Compound  Symmetry  Case  Method  Remark  Result
anatase TiO2  I41/amd  interstitial Al, in the lowest form on its migration path  r²SCAN  not checked against measurements  P_min (q = +3, E_F at VBM), lowest principal value of the elastic dipole tensor P_ij (P > 0 for expansion) 10.7 eV; intermediate principal component of the defect elastic dipole in charge state +3, Fermi energy at the valence-band maximum, positive for a defect that expands the host 14.9 eV; largest principal elastic dipole component, q = +3, Fermi level referenced to and set at the VBM (positive sign for lattice dilation) 16.4 eV
monoclinic HfO2  P21/c  S on O's site next to a vacancy of O, in the lowest form on its migration path  r²SCAN  a rival form or path lies close; not checked against measurements  lowest eigenvalue of the elastic dipole tensor in charge state 0 (positive for lattice expansion) -4.4 eV; intermediate eigenvalue of the elastic dipole tensor in charge state 0 (positive for lattice expansion) 4.2 eV; P_1 in the 0 charge state (elastic dipole principal values ordered P_1 ≥ P_2 ≥ P_3, positive for dilatation of the crystal) 20.5 eV
magnesium oxide (MgO)  -  H(i), most stable geometry for each charge state  r²SCAN  not checked against measurements  P_min (q = +1, E_F at VBM), lowest principal value of the elastic dipole tensor P_ij (P > 0 for expansion) 1.5 eV; intermediate principal component of the defect elastic dipole in charge state +1, Fermi energy at the valence-band maximum, positive for a defect that expands the host 6.9 eV; largest principal elastic dipole component, q = +1, Fermi level referenced to and set at the VBM (positive sign for lattice dilation) 6.9 eV
monoclinic ZrO2  #14  Cl(O)-O(i) complex, most stable geometry for each charge state  HSE  the supercell may bias an open shell's anisotropy; not checked against measurements  P_min (q = -2, E_F at VBM), lowest principal value of the elastic dipole tensor P_ij (P > 0 for expansion) 6.0 eV; intermediate principal component of the defect elastic dipole in charge state -2, Fermi energy at the valence-band maximum, positive for a defect that expands the host 13.8 eV; largest principal elastic dipole component, q = -2, Fermi level referenced to and set at the VBM (positive sign for lattice dilation) 19.1 eV